Simulation summary

compound	space group	method	remark	Fröhlich coupling constant αh	electron polaron coupling constant α
Al2GeSe	I-42d	r2SCAN meta-GGA	-	0.41	0.33
InSbS3	Pnma	r2SCAN meta-GGA	-	2.0	1.5
WMoSe4	P-6m2	r2SCAN meta-GGA	-	0.026	0.021
3C-AlN	-	r2SCAN meta-GGA	-	1.8	0.75
rhombohedral Al4C3	R-3m	r2SCAN meta-GGA	-	1.2	0.61
AlSiP	R3m	r2SCAN meta-GGA	-	0.17	0.18
CuBS2	I-42d	r2SCAN meta-GGA	-	0.25	0.18
MgCdTe2	R3m	r2SCAN meta-GGA	-	0.91	0.43
Pt4SeS3	P-4m2	r2SCAN meta-GGA	-	0.21	0.21
antiperovskite Ca3BiN	Pm-3m	r2SCAN meta-GGA	-	0.58	0.61
In2TeSe4	I4/m	r2SCAN meta-GGA	-	2.4	0.64
zinc-blende BeSe	-	r2SCAN meta-GGA	-	0.51	0.39
BaSi7P10	P1	r2SCAN meta-GGA	-	0.90	0.46
MgZnTe2	I-42d	r2SCAN meta-GGA	-	0.82	0.40
Mg(BF4)2	C2/m	r2SCAN meta-GGA	-	11	2.7
chalcopyrite CuBSe2	-	r2SCAN meta-GGA	-	0.15	0.14
delafossite CuAlO2	R-3m	r2SCAN meta-GGA	-	2.0	0.93
MgGa2SiN4	I-42m	r2SCAN meta-GGA	-	1.3	0.62
AgIn5Te4Se4	P-42m	r2SCAN meta-GGA	By 300 K the gap moves by over half of itself, which is too much for a theory of second order	1.1	0.31
cubic MgO2	-	r2SCAN meta-GGA	The zero-point shift is larger than 1.5 eV, far beyond any that we have tested, so it's doubtful	5.6	4.8
AgCuGa2Se4	I-4	r2SCAN meta-GGA	-	0.38	0.16
Ag2ZnSiS4	Pc	r2SCAN meta-GGA	-	1.1	0.54
AgCuCdSiS4	I-4	r2SCAN meta-GGA	-	1.1	0.51
Y3CuGeS7	P6_3	r2SCAN meta-GGA	-	1.7	1.3
cristobalite-type BPO4	I-4	r2SCAN meta-GGA	-	4.0	1.4
InGa7As8	F-43m	r2SCAN meta-GGA	-	0.16	0.053
SiC	P3m1	r2SCAN meta-GGA	-	0.61	0.34
Hf2TiO6	P42/mnm	r2SCAN meta-GGA	-	3.1	4.9
Ho(OH)2Cl	P2_1/m	r2SCAN meta-GGA	-	4.6	3.5
Cd2Ge2AsP3	C2	r2SCAN meta-GGA	-	0.15	0.086
MgZn3S4	I-42m	r2SCAN meta-GGA	-	1.3	0.63
HgCdTe2	P-4m2	r2SCAN meta-GGA	-	0.64	0.19